formula  space group  method  result
ordered Sr0.5Ca0.5TiO3  Pmc21, #26  DFT (r2SCAN)  a-axis length 7.712 Å; b 5.474 Å; c-axis length 5.498 Å; volumetric mass density 4.571 g/cm^3; average nearest-neighbour interatomic distance 2.014 Å
Rh3Ir  Pm-3m, #221  DFT (r2SCAN)  a-axis length 3.810 Å; volumetric mass density 15.04 g/cm^3; average nearest-neighbour interatomic distance 2.694 Å